DFT results

* perovskite SrHfO3 with 1 La and 1 Li both substituting for Sr per 8 formula units, lowest arrangement found, stress-free, space group Pm: PBEsol (remark: not checked against measurements) lowest zone-center optical phonon frequency of the 40-atom cell without LO-TO splitting 60 cm⁻¹, maximum optical phonon frequency at Γ (40-atom cell, LO–TO splitting neglected) 808 cm⁻¹